Calculated properties

initially bare GaN(10-10), after adsorbing 3.0 HBr per nm² (0.99 nm² cell) was studied in r²SCAN+rVV10 (remark: from a provisional projection), where its mean ICOHP of the intact back bonds to Ga before the modification (surface N bonded to 1 H of the added atoms) equals -7.05 eV and its mean ICOHP of the intact back bonds to Ga after the modification (surface N bonded to 1 H of the added atoms) equals -5.60 eV.